Task: estimate the HSE06 result for N3≡Ga• + SH near the polar-face SiO<sub>2</sub>/GaN interface (SiO<sub>2</sub>/GaN interface 1, gallium-polar (0001) orientation of the GaN, 0.7 Å into the GaN) (remark: one site in one model; the site was built around H, so may be tight; a lower structure may be missing; the passivant also bonds to other atoms; its depth differs with its charge; not checked against measurements).
Answer: binding energy (positive if bound) relative to a free SH radical (charge 0 before and after) 3.00 eV, binding energy (positive if bound) relative to a free SH radical (Fermi level at mid-gap of GaN) 1.60 eV and binding energy (positive if bound) relative to a free SH radical (Fermi level at the CBM of GaN) 3.00 eV